DFT results

vdW-DF-cx predicts that TaOBr2 [C2/m] has a ΔE_f of -1.62 eV atom⁻¹.
HSE06 gives Sn2In3Cd6Cu3S14 [P1, #1] a calculated minimum direct energy gap of 1.66 eV.
r²SCAN+rVV10 gives VAgO3(10-14) surface [R3c, #161] a surface energy σ of 0.66 J m-2.
r2SCAN predicts that B2P2O7F2 [R-3] has a ΔE_f of -2.54 eV atom⁻¹.
r2SCAN predicts that ScV2MoC3H [R3m, #160] has an incompressibility of 233 GPa.
HSE06 predicts that Nb2Ti2Zn2CaO12 [R-3, #148] has a calculated band-gap energy of 5.06 eV.
HSE06 predicts that CuGeSiP3 [Cm, #8] has a lattice thermal conductivity along the most conductive direction at 300 K from the Boltzmann transport equation with HSE06 of 33.13 W m⁻¹ K⁻¹.
r²SCAN+rVV10 predicts that In6CdSb4Se4 [F-43m, #216] has a density ρ of 5.30 g/cm^3, an energy above the lowest-energy combination of other phases of 77 meV/atom and an energy of cohesion of 2.98 eV atom⁻¹.
HSE06 gives RhAuAg2S4 [Pbam, #55] an atomic volume of 19.9 Å^3/atom.
r²SCAN+rVV10 predicts that Cd3Hg3TlGeSb3Se12 [R3, #146] (temperature: 300) has a c-axis κ_lat at 300 K from first-principles Boltzmann transport (r²SCAN) of 0.26 W m⁻¹ K⁻¹.
r2SCAN predicts that TaZr3C4 [Pm-3m, #221] has an incompressibility of 257 GPa.
r²SCAN+rVV10 predicts that Tl2GeS4 [P21/c] has a ΔE_f of -0.40 eV atom⁻¹.
HSE06 gives Rb2GeCl6 [Fm-3m] a calculated band-gap energy of 3.26 eV.
strained cells' stresses (r²SCAN) gives InS [Pbca, #61] (temperature: 600, bands: hse06, carriers: holes, doping: 19) a P-wave modulus M as provided to AMSET of 46 GPa.
r2SCAN gives the (10-10) surface of KF [P63/mmc] a surface energy σ of 0.37 J m-2.
In experiments on Ti2N (P42/mnm), the density is 4.913 g/cm³ (X-ray density). r2SCAN predicts that epsilon-Ti2N has a density ρ of 4.95 g/cm^3, an energy above the lowest-energy combination of other phases of -52 meV/atom, an energy of cohesion of 6.18 eV atom⁻¹ and a DOS at E_F of 0.45 per eV per atom.